First-principles data

## In8P3As5 in #160, neutral V_{As} center (site 5 of 5), vs. pure elements, 48 atoms/cell
DFT (PBEsol) results
remark: doubtful
formation energy: 2.19 eV

## TaNbAsP in #9, neutral V_{Nb} center (site 1 of 2), vs. pure elements, 32 atoms/cell
BEEF-vdW results
formation energy: 3.81 eV

## TaMo3S7Te in P3m1, neutral Mo vacancy (site 1 of 3), 36-atom cell, from the pure elements
rMS-RPBEl results
remark: doubtful: it includes the strain energy of another functional's geometry
formation energy: 4.02 eV

## Y2PdGa in P21/m, neutral Y vacancy (next to 4 Ga and 3 Pd), 32-atom cell, from the pure elements
DFT (PBEsol) results
formation energy: 2.83 eV

## Pb4SnS4Se in #12, neutral H_{i} center, vs. pure elements, 30 atoms/cell
DFT (PBEsol) results
formation energy: 1.25 eV

## YScSn in #129, neutral V_{Sc} center, vs. pure elements, 24 atoms/cell
DFT (PBEsol) results
formation energy: 1.86 eV

## InB3N4 in P3m1, neutral B interstitial, 32-atom cell, from the pure elements
DFT (PBEsol) results
formation energy: -0.24 eV

## Ta2MoN3 in #189, neutral V_{Mo} center, vs. pure elements, 36 atoms/cell
DFT (PBEsol) results
formation energy: 0.58 eV